Formula & Space group & Case & Method & Work function [eV] \\
\hline
cubic Cu24Al5 & No. 217 & (1 0 0) slab & r2SCAN meta-GGA & 4.68 \\
hexagonal Sc3Tc & No. 194 & (20-21) slab & r2SCAN meta-GGA & 3.27 \\